Computed values

1. monoclinic SrAg2GeSe2S2 [C2, No. 5]: r²SCAN centroid of the occupied Se 4p PDOS (E_VBM = 0) -3.63 eV, 3p-projected electron count per S site in the occupied bands 4.9, centroid of the occupied S 3p PDOS (E_VBM = 0) -3.99 eV
2. tetragonal AuIn5Te8 [P-42m, No. 111]: r2SCAN+rVV10 centroid of the occupied Te 5s PDOS (E_VBM = 0) -11.21 eV, 5p-projected electron count per Te site in the occupied bands 4.3, centroid of the occupied Te 5p PDOS (E_VBM = 0) -2.72 eV